compound & symmetry & case & functional & remark & result & experiment \\
\hline
Ti₂Pt₂Pd & P4/mbm & neutral vacancy on the Pd sublattice, 30-atom supercell, elemental reference states & PBEsol & - & defect formation energy 2.41 eV & - \\
SbGaTe3 & P21/m & sheet, 1 layer & r2SCAN & doubtful: it includes the strain energy of another functional's geometry & formation energy per atom -0.21 eV atom⁻¹ & - \\
Zr₃S₄Se₂ & P3̄m1 & Te-on-Se substitution, 1 in every 14 substituted & r²SCAN+D3(BJ) & - & substitution energy 0.88 eV & - \\
TiSe & P-6m2 & (11-20) surface, 11.8 Å film & r²SCAN+SOC & - & E_vac − EF 3.76 eV & - \\
Ca₂Pt₃PdAl₄ & P4̄m2 & - & AM05 & - & electronic density of states near the Fermi level (within about 0.4 eV) 0.493 states/eV per atom & - \\
Cs3PoSe & P-6 & As substituting for Po (site 2 of 2), 1 in 6 & LDA & doubtful: it includes the strain energy of another functional's geometry & substitution energy 2.45 eV & - \\
MnCoCdSi & P4mm & (110) facet, t_film = 5.8 Å & PBEsol & - & E_surf 1.74 J m⁻² & - \\
Ba₂Mg₄Sn₃Ge & C222 & - & SOGGA11 & - & electronic density of states near the Fermi level (within about 0.4 eV) 0.292 states/eV per atom & - \\
ScNbCo2 & P4/mmm & - & PBEsol & - & elastic modulus C12 111.4 GPa; elastic modulus C13 118.1 GPa; elastic modulus C33 193.0 GPa; elastic modulus C44 51.00 GPa; maximum spin magnetic moment on a single atom 0.784 μB; VRH Poisson's ratio 0.365 & - \\
PbO & I4/m & Li substituting for Pb, 1 in 12 & PBEsol & - & calculated largest energy gap near the Fermi level 1.123 eV; calculated E_LUMO − E_HOMO 0.000 eV & undoped PbO (litharge (α, tetragonal), P4/nmm): band gap = 1.9 eV \\
Ag2SnTiS4 & Pmn21 & - & r²SCAN+D3(BJ) & - & cell volume per atom 23.2 Å^3/atom & - \\
Hf₃Zr₂CN₄ & R3m & neutral vacancy on the Hf sublattice (site 3 of 3), 30-atom supercell, elemental reference states & r2SCAN & - & defect formation energy 2.55 eV & - \\